First-principles data

A vacancy of N next to interstitial H in Si2N2O (Cmc21) (charge -2, C1 symmetry) was studied in PBEsol at r2SCAN's lattice, where its bond length H-Si (at the defect) equals 1.593 Å.

Al(CH3)ClF(ads) → Al(CH3)Cl(ads) + F(ads) on IrAl(110) with mixed Al/Ir termination was studied in optB88-vdW//rev-vdW-DF2 (remark: the same calculation in rev-vdW-DF2 missed its lab check), where its activation barrier from the adsorbed reactant equals 1.08 eV and its energy of the transition state relative to the gas-phase reactant equals -1.01 eV.

Within transition-state theory on r2SCAN+rVV10, the reaction AlEt3 → AlEt2* + Et* (AlEt3 = triethylaluminium) at a full inhibitor layer of aniline (bound by aniline → C6H6N* + ½ H2; 2.0 per nm²) on clean (110) facet of W (1.48 nm² slab cell, gas phase at 10 Pa) (remark: not checked against measurements; with estimated vibrations) is found to have a Arrhenius activation energy of the reaction from the adsorbed state (250 °C) of 0.43 eV, a log10 of the prefactor of the reaction from the adsorbed state in s⁻¹ (250 °C) of 13.0, a log10 of the rate constant of the reaction from the adsorbed state in s⁻¹ (250 °C) of 8.9, a log10 of the reverse rate constant in s⁻¹ (250 °C) of 1.2 and a log10 of the reaction probability per collision (250 °C) of 0.0.

Within LAK + Boltzmann transport with a constant relaxation time, Sc5Si3 (P6_3/mcm) (r2SCAN-optimized geometry) (remark: the same calculation in r2SCAN missed its lab check on Hall coefficients for a constant mean free path) is found to have an ordinary weak-field Hall coefficient at 295 K (negative if electron-like) (field along a) of -7.57 ×10⁻¹⁰ m³/C, an ordinary weak-field Hall coefficient at 295 K (negative if electron-like) (field along c) of -13.8 ×10⁻¹⁰ m³/C and an ordinary weak-field Hall coefficient at 295 K (negative if electron-like) (averaged over directions) of -9.65 ×10⁻¹⁰ m³/C.

The reaction C2H5S* + H* → EtSH at a full inhibitor layer of ethanethiol (bound by EtSH + OH* → C2H5S* + H2O; 4.5 per nm²) on OH-terminated amorphous Al2O3 (7.2 OH nm⁻²) (slab cell with a surface area of 1.11 nm²) was studied in rev-vdW-DF2//r2SCAN+rVV10 (remark: r2SCAN+rVV10 missed its lab check on layers' densities and losses; one patch of a glass that a learned potential made; the slab has a lower form), where its reaction energy (to the adsorbed products) equals 0.82 eV, its reaction energy (to the separated products) equals 1.89 eV and its desorption energy of the gaseous product equals 1.08 eV.

carbon at the Σ5 [001](210) symmetrical tilt grain boundary in fcc iridium (interstitial impurity, 6.05 impurity atoms per nm²) was studied in r2SCAN + Landauer transport (remark: this method missed its lab check on pure metals' clean boundaries; the solute changed the boundary's structure; may not be converged), where its specific resistance added to the clean boundary's equals 0.468 fΩ m², its specific resistance equals 0.923 fΩ m², its mean electron reflection probability equals 65.4 % and its Landauer conductance per area equals 0.7087 ×10¹⁵ S/m².

Within transition-state theory on RPBE with r2SCAN+rVV10's prefactor, a single Cl adatom on Cu(100) (remark: the same calculation in r2SCAN+rVV10 missed its lab check on barriers; only a scale, as the barrier is under 3 kT) is found to have a rate per path of hopping in the easiest direction (25 °C) of 1e+12 s⁻¹, a rate per path of hopping in the easiest direction (100 °C) of 1.1e+12 s⁻¹, a rate per path of hopping in the easiest direction (250 °C) of 1.1e+12 s⁻¹ and a rate per path of hopping in the easiest direction (400 °C) of 1.1e+12 s⁻¹.

Within PBEsol + Boltzmann transport, clean Si-terminated RhSi(001) surface (MnP-type structure) (as-cut spacing of 0.73 Å from the top layer to the (Si) layer below, primitive surface cell) (remark: the same calculation in r2SCAN missed its lab check on pure metals) is found to have a diffuseness 1 - p of electron scattering (share of drift momentum lost, 0 if specular) of 0.336, an added resistivity times thickness per surface of a thick film (averaged over current directions) of 45.43 μΩ cm nm, an added resistivity times thickness per surface of a thick film (current along [010]) of 3.56 μΩ cm nm, an added resistivity times thickness per surface of a thick film (current along [100]) of 87.29 μΩ cm nm, a diffuseness 1 - p of electron scattering (share of drift momentum lost, 0 if specular) (before relaxation) of 0.365 and an added resistivity times thickness per surface of a thick film (if it were fully diffuse) of 135.01 μΩ cm nm.

Within HSE06, the oxygen vacancy (V_O) with adjacent aluminum-for-hafnium substitution (2 Al for 2 Hf) near the interface of amorphous In2O3 with amorphous HfO2 (1.0 angstroms inside the HfO2 (amorphous) from interface 1) (remark: one site in one model; this method missed its lab check) is found to have a transition level above valence band of amorphous In2O3 (+2/0) of 1.27 eV.

Within PBEsol, silicon-doped rocksalt Al0.67Sc0.33N, dopant site fraction 6.25%, compensating cation-vacancy site fraction 2.08% (no applied stress, one SQS realization with cell contents Al28Sc16Si3N48) (remark: not checked against measurements) is found to have a lattice constant a of 4.203 Å.

Within DD-r2SCAN, B on Ge's site next to interstitial F in diamond-cubic Ge (Fd-3m) (in its lowest form at each charge) is found to have a lowest principal value of the elastic dipole (positive if it expands the crystal) (charge 0) of -5.4 eV, a middle principal value of the elastic dipole (positive if it expands the crystal) (charge 0) of -5.4 eV and a highest principal value of the elastic dipole (positive if it expands the crystal) (charge 0) of 7.8 eV.

gaseous Mg(OMe)⁺ (singlet, cation of: methoxomagnesium) was studied in ωB97X-D3(BJ), where its Hirshfeld charge on the Mg atom equals 1.29 e and its Hirshfeld charge on the methoxo ligand equals -0.29 e.

Within scalar-relativistic r2SCAN, an isolated pair of neutral Kr and Zr atoms (lowest electronic state found, head-on collision, by centre-of-mass energy) (remark: not checked against measurements; r2SCAN's free Zr atom has a configuration that isn't the lowest in CCSD(T)) is found to have a distance of closest approach (at 1 eV) of 2.383 Å, a distance of closest approach (at 3 eV) of 2.122 Å, a distance of closest approach (at 10 eV) of 1.801 Å, a distance of closest approach (at 30 eV) of 1.498 Å and a distance of closest approach (at 100 eV) of 1.176 Å.

Within PBEsol + Boltzmann transport with a constant relaxation time, NiH (Fm-3m) (r2SCAN-optimized geometry) (remark: the same calculation in r2SCAN missed its lab check on Hall coefficients for a constant mean free path) is found to have an ordinary weak-field Hall coefficient at 295 K (negative if electron-like) of -0.806 ×10⁻¹⁰ m³/C.

the SiHCl3 + AlCl3 → SiCl4 + AlHCl2 TS (ligand exchange, gas phase) (reaction path with spin multiplicity 1) was studied in ωB97X-D3(BJ), where its Si-H distance (breaking bond) equals 1.61 Å, its Si-H Mayer bond order (breaking bond) equals 0.55, its Al-Cl distance (breaking bond) equals 2.18 Å, its Al-Cl Mayer bond order (breaking bond) equals 0.81, its Si-Cl distance (forming bond) equals 2.40 Å and its Si-Cl Mayer bond order (forming bond) equals 0.57.

Within ωB97M-V//r2SCAN+rVV10, the reaction Ga* + WCl6(g) → [1 W in Ga's place, with 3 Cl adsorbed]* + GaCl3(g) at a top Ga atom (originally bonded to 3 O) on pristine β-Ga2O3(010) (A = 1.37 nm² per surface cell) (remark: not checked against measurements; the surface is metastable, as it has a lower form) is found to have a reaction energy of the conversion of -6.76 eV.

Li replacing Zr (LiZr) in monoclinic ZrO2 (M_tot = 1 μ_B at q = -2, M_tot = 0 μ_B at q = -3) was studied in r²SCAN (remark: one charge is never the lowest (negative U); from an extrapolated curve; such barriers missed their lab check, and real ones can be far lower), where its Marcus capture barrier (electron capture at charge -2) equals 1.55 eV.

Within LAK on r2SCAN geometries, an O atom (bonded to 1 In, 2 Ga and 1 Zn at 1.86 to 2.29 Å) in amorphous form of InGaZnO4 (no defects, quench #5) (remark: such values missed their lab check; a learned potential made the glass) is found to have a quadrupole coupling C_Q of ¹⁷O of -3.21 MHz.

A recoil event initiated on the silicon sublattice of Si (Fd-3m) (single 11.9 eV recoil event, 4 Si nearest neighbours, 144-atom supercell at 0 K, initial velocity ~3° from [311] and 32° from the vector to one of those neighbours, aimed to miss the Si atom 2.0 Å ahead by 1.2 Å) was studied in r2SCAN molecular dynamics, where its kinetic energy of the struck atom (at 3.76 fs) equals 11.02 eV, its kinetic energy of the struck atom (at 5.05 fs) equals 10.30 eV, its kinetic energy of the struck atom (at 7.79 fs) equals 8.20 eV, its kinetic energy of the struck atom (at 10.92 fs) equals 5.68 eV, its kinetic energy of the struck atom (at 16.87 fs) equals 3.49 eV and its kinetic energy of the struck atom (at 25.93 fs) equals 2.01 eV.

Within r2SCAN+rVV10, HfO2 in space group Pca2₁ (No. 29) ((011) film, ε_xx = ε_yy = -1%) is found to have a volume per cation site of 32.73 Å³, a mean polar displacement of the anions from their fluorite sites of 0.292 Å and a mean in-plane stress (positive if tensile) of -4.1 GPa.

Within r2SCAN+rVV10//rev-vdW-DF2, MoCl5* → MoCl4* + Cl* on Mo(110) with 5.3 × 10¹⁴ Cl atoms/cm² present beforehand (lateral cell area: 1.12 nm²) (remark: this method puts whole depositions too far uphill; the layer rearranges into a higher form than its reference, and a lower one may exist; it may split as it lands) is found to have a reaction energy (each species adsorbed separately) of -1.15 eV.

Within r²SCAN, Cl adatom on MnP-type PtSi(010), one per surface cell (surface area per cell: 134 Å²) is found to have a mean Si-Cl bond length between added atoms and the substrate of 2.08 Å.

The reaction O-H* + SiMeCl3 → O-SiMeCl2* + HCl (first ligand exchange) on α-cristobalite SiO2(101) with 4.9 single silanols per nm² (1.63 nm² cell) was studied in r2SCAN+rVV10, where its length of the new Si-O bond in the product equals 1.61 Å.

Within HSE06 on r2SCAN geometries, an O atom (bonded to 3 In; 3.27 Å from the defect) at an O vacancy holding one H (charge -1; as H on metal; the missing O was bonded to 3 In and 1 Zn; nearest metals In at 1.7 Å, In at 2.1 Å, In at 2.5 Å, In at 2.7 Å and Zn at 3.7 Å) in amorphous In-Ga-Zn-O (In:Ga:Zn = 3:1:2) (remark: such values missed their lab check; a learned potential made the glass; it may ionize in a larger cell; metals trap two of the electrons, and in HSE06 such forms are almost never as stable as charge +1) is found to have a quadrupole coupling C_Q of ¹⁷O of 4.50 MHz.